hydroxylated α-cristobalite SiO2(101) (single silanols, 4.9 OH/nm²), band of the O-H stretch of OH bonded to Hf (the 2nd highest in wavenumber of 3 such; one mode per cell) at the reacting site after the step O-Hf(C5H5)(OH)2* + H2O → O-Hf(OH)3* + CpH (earlier: HfCp(NMe2)3 binds at O-H and loses NMe2 as HNMe2, then H2O replaces the grafted group's NMe2 with OH, releasing HNMe2 (twice)), slab model with a cell area of 1.6 nm² by r2SCAN+rVV10 (remark: the product may have lower forms) => avg. bond length (stretching bonds) 0.958 Å, bond-parallel Cartesian force constant k∥ between the two bonded atoms 51.5 eV/Å²